First-principles data

When BeMn3O4 (beryllium manganese oxide) [P-43m, #215] is calculated with r²SCAN+U, the volumetric mass density is 4.40 g cm⁻³.

When Nb2MoO6 (niobium molybdenum oxide) [Pbcn, #60] is calculated with DFT (r2SCAN), the volumetric mass density is 6.10 g cm⁻³, the decomposition energy (negative if stable) is 26 meV per atom, the crystal binding energy relative to isolated atoms is 6.52 eV per atom and the D(EF) is 0.17 per eV per atom.

When V2SrO4Se2 [P1, #1] is calculated with DFT (r2SCAN), the volumetric mass density is 4.45 g cm⁻³, the decomposition energy (negative if stable) is 63 meV per atom, the crystal binding energy relative to isolated atoms is 5.31 eV per atom and the D(EF) is 0.17 per eV per atom.

We ran DFT (r2SCAN) on Ca2FeCuAs2 (calcium iron copper arsenide) [P-6m2, #187] and found that its volumetric mass density is 4.74 g cm⁻³, its decomposition energy (negative if stable) is 164 meV per atom, its crystal binding energy relative to isolated atoms is 3.82 eV per atom and its D(EF) is 0.09 per eV per atom.

When CoAlB3O8H [Pna2_1, #33] is calculated with DFT (r2SCAN), the volumetric mass density is 2.21 g cm⁻³, the decomposition energy (negative if stable) is 55 meV per atom and the crystal binding energy relative to isolated atoms is 5.98 eV per atom.

When CoPt2Te4 (cobalt platinum telluride) [P-3m1, #164] is calculated with r²SCAN+rVV10, the volumetric mass density is 9.82 g cm⁻³, the decomposition energy (negative if stable) is 51 meV per atom, the crystal binding energy relative to isolated atoms is 4.21 eV per atom and the D(EF) is 0.32 per eV per atom.

When Hf2Mo2N (hafnium molybdenum nitride) [P4/mmm, #123] is calculated with DFT (r2SCAN), the volumetric mass density is 12.12 g cm⁻³, the decomposition energy (negative if stable) is 74 meV per atom, the crystal binding energy relative to isolated atoms is 6.55 eV per atom and the D(EF) is 0.40 per eV per atom.

We ran r²SCAN+rVV10 on TaPd2Se4 (tantalum palladium selenide) [Pbam, #55] and found that its volumetric mass density is 8.05 g cm⁻³, its decomposition energy (negative if stable) is 53 meV per atom, its crystal binding energy relative to isolated atoms is 4.61 eV per atom and its D(EF) is 0.22 per eV per atom.

When V3O5 [Cc] is calculated with r²SCAN+U, the volumetric mass density is 4.69 g cm⁻³ and the decomposition energy (negative if stable) is -9 meV per atom. Experimentally, V3O5 (low-temperature phase, P2/c) has a density of 4.72 g/cm³ (298 K, calculated from X-ray cell).

We ran DFT (r2SCAN) on NbP [I41md] and found that its volumetric mass density is 6.44 g cm⁻³, its decomposition energy (negative if stable) is -166 meV per atom, its crystal binding energy relative to isolated atoms is 6.02 eV per atom and its D(EF) is 0.05 per eV per atom. Experimentally, it has a density of 6.48 g/cm³ (β).

We ran r²SCAN+U on KBaMnFeVO9P [C2/m, #12] and found that its volumetric mass density is 3.89 g cm⁻³ and its decomposition energy (negative if stable) is 56 meV per atom.

When ZnGa2TiO6 (zinc gallium titanium oxide) [Imm2, #44] is calculated with DFT (r2SCAN), the volumetric mass density is 5.37 g cm⁻³, the decomposition energy (negative if stable) is 45 meV per atom and the crystal binding energy relative to isolated atoms is 5.25 eV per atom.

We ran r²SCAN+rVV10 on Li5AsH2 [Cmmm, #65] and found that its volumetric mass density is 1.98 g cm⁻³, its decomposition energy (negative if stable) is 54 meV per atom and its crystal binding energy relative to isolated atoms is 2.57 eV per atom.

When BaAlO4 (barium aluminum oxide) [P1, #1] is calculated with DFT (r2SCAN), the volumetric mass density is 4.01 g cm⁻³, the decomposition energy (negative if stable) is 57 meV per atom and the crystal binding energy relative to isolated atoms is 5.24 eV per atom.

When Ni2SnRuO6 (nickel tin ruthenium oxide) [P-1, #2] is calculated with r²SCAN+U+rVV10, the volumetric mass density is 6.79 g cm⁻³, the decomposition energy (negative if stable) is 79 meV per atom and the D(EF) is 0.09 per eV per atom.

When In2ZnAs2Te [Pmn2_1, #31] is calculated with DFT (r2SCAN), the volumetric mass density is 5.55 g cm⁻³ and the decomposition energy (negative if stable) is 6 meV per atom.